Crystal & System & Method & Remark & Gallium-71 quadrupolar coupling C_Q [MHz] & Electric-field-gradient (EFG) asymmetry η \\
\hline
amorphous InGaZnO4 of low density (5.24 g/cm³) & Ga atom (bonded to 4 O at 1.81 to 1.85 Å), defect-free, quenched sample 1 & DFT (r2SCAN) & such values missed their lab check; a learned potential made the glass & 13.3 & 0.39 \\